Q: What does r²SCAN give for CdZr3C (Pm-3m, cubic) (in the unit cell of Zr3InC)?
A: The average nearest-neighbor distance is 2.473 Å and the avg. NN distance at the Cd site (12 neighbors) is 3.230 Å.

Task: estimate the r²SCAN result for Ti2Se (P6_3/mmc, hexagonal) (ε_biax = -3.6% in the (0001) plane, all other strains zero).
Answer: average nearest-neighbor distance 2.550 Å, shortest Ti–X distance (X in the first shell) 2.550 Å and longest Ti bond length in the first coordination shell 2.767 Å

Task: estimate the r²SCAN result for AuAgY2Ca2Te6 (Amm2, orthorhombic) (ε_biax = +2% in the (001) plane, all other strains zero).
Answer: average nearest-neighbor distance 2.923 Å, shortest Te–X distance (X in the first shell) 2.747 Å and longest Te bond length in the first coordination shell 3.357 Å

Task: estimate the r²SCAN result for ZnTiN2 (zinc titanium nitride) (I-42d, tetragonal) (+1.12% [001]/[100] shear strain).
Answer: average nearest-neighbor distance 1.950 Å, shortest Zn–X distance (X in the first shell) 2.039 Å and longest Zn bond length in the first coordination shell 2.044 Å

Q: What does r2SCAN+D3(BJ) give for MoWTi2S2Se6 (Pmm2, orthorhombic) (ε_biax = +2% in the (010) plane, all other strains zero)?
A: The average nearest-neighbor distance is 2.504 Å, the shortest W–X distance (X in the first shell) is 2.537 Å and the longest W bond length in the first coordination shell is 2.548 Å.

Task: estimate the r²SCAN result for AlCd3ScO6 (R3m, rhombohedral) (in the unit cell of ScZn3AlO6).
Answer: average nearest-neighbor distance 1.923 Å and avg. NN distance at the Cd site (4 neighbors) 2.025 Å

Task: estimate the r²SCAN result for HgCoC4N4Se3S (P1, triclinic) (in the unit cell of CdHgC4N4Se3S).
Answer: average nearest-neighbor distance 1.496 Å and avg. NN distance at the Co site (4 neighbors) 1.932 Å

Task: estimate the r2SCAN+rVV10 result for C (carbon) (R-3m, rhombohedral) (+3.6% [0001] uniaxial strain, lateral dimensions fixed).
Answer: average nearest-neighbor distance 1.418 Å, shortest C–X distance (X in the first shell) 1.418 Å and longest C bond length in the first coordination shell 1.418 Å

Task: estimate the r²SCAN result for TiCo2Sn (Fm-3m) (on the lattice of HfCo2Sn).
Answer: average nearest-neighbor distance 2.694 Å and avg. NN distance at the Ti site (8 neighbors) 2.694 Å

Task: estimate the r²SCAN result for CuLa (P6_3/mmc, hexagonal) (in the unit cell of LaIr).
Answer: average nearest-neighbor distance 2.926 Å and avg. NN distance at the Cu site (8 neighbors) 2.944 Å

Q: What does r²SCAN give for Co3Cr (Pm-3m, cubic) (in the unit cell of CrPd3)?
A: The average nearest-neighbor distance is 2.753 Å and the avg. NN distance at the Co site (12 neighbors) is 2.753 Å.

Task: estimate the r²SCAN result for ZnCaLi2Rb2Se4 (C222, orthorhombic) (+2.25% [010]/[001] shear strain).
Answer: average nearest-neighbor distance 2.763 Å, shortest Se–X distance (X in the first shell) 2.497 Å and longest Se bond length in the first coordination shell 2.779 Å

Task: estimate the r²SCAN result for NiIr2 (P-3m1) (on the lattice of RuIr2).
Answer: average nearest-neighbor distance 2.669 Å and avg. NN distance at the Ni site (12 neighbors) 2.686 Å

Task: estimate the r²SCAN result for Cu2BaSi (Pmmn, orthorhombic) (in the unit cell of BaNi2Si).
Answer: average nearest-neighbor distance 2.575 Å and avg. NN distance at the Cu site (6 neighbors) 2.415 Å

Task: estimate the r²SCAN result for Hg3MgTe4 (Amm2, orthorhombic) (in the unit cell of CdHg3Te4).
Answer: average nearest-neighbor distance 2.835 Å and avg. NN distance at the Mg site (4 neighbors) 2.818 Å

Q: What does HSE give for ZnHgMgSe3 (P3m1, trigonal) (ε_biax = -3% in the (11-20) plane, all other strains zero)?
A: The average nearest-neighbor distance is 2.485 Å, the shortest Se–X distance (X in the first shell) is 2.418 Å and the longest Se bond length in the first coordination shell is 2.603 Å.

Task: estimate the r2SCAN+D3(BJ) result for LiHSe (lithium hydroselenide) (P-1, triclinic) (in the unit cell of InHSe).
Answer: average nearest-neighbor distance 1.798 Å and avg. NN distance at the Li site (4 neighbors) 2.408 Å

Task: estimate the HSE06+D3 result for 4H-SnS2 (P63mc) (+1.5% shear strain between [1-100] and [11-20]).
Answer: average nearest-neighbor distance 2.546 Å, shortest S–X distance (X in the first shell) 2.546 Å and longest S bond length in the first coordination shell 2.568 Å

Q: What does r²SCAN give for B2NP (Pmc2_1, orthorhombic) (ε_biax = -3.6% in the (100) plane, all other strains zero)?
A: The average nearest-neighbor distance is 1.662 Å, the shortest B–X distance (X in the first shell) is 1.560 Å and the longest B bond length in the first coordination shell is 1.658 Å.

Q: What does r²SCAN give for Sc4SbS4 (I4/m) (on the lattice of Sc4AsS4)?
A: The average nearest-neighbor distance is 2.581 Å and the avg. NN distance at the Sb site (4 neighbors) is 2.739 Å.

Q: What does r²SCAN give for L12 TaCo3 (Pm-3m) (+2.4% biaxial strain in the (111) plane, other dimensions held)?
A: The average nearest-neighbor distance is 2.566 Å, the shortest Ta–X distance (X in the first shell) is 2.566 Å and the longest Ta bond length in the first coordination shell is 2.607 Å.

Q: What does r²SCAN give for zinc-blende InP (F-43m) (+2.4% uniaxial strain along [110], other dimensions held)?
A: The average nearest-neighbor distance is 2.570 Å, the shortest In–X distance (X in the first shell) is 2.570 Å and the longest In bond length in the first coordination shell is 2.587 Å.

Q: What does r²SCAN give for Al2GaIn2As5 (I-4m2, tetragonal) (in the unit cell of In2GaAl2P5)?
A: The average nearest-neighbor distance is 2.414 Å and the avg. NN distance at the As site (4 neighbors) is 2.445 Å.

Q: What does r²SCAN give for HfV4W (F-43m) (on the lattice of TiV4W)?
A: The average nearest-neighbor distance is 2.613 Å and the avg. NN distance at the Hf site (16 neighbors) is 2.933 Å.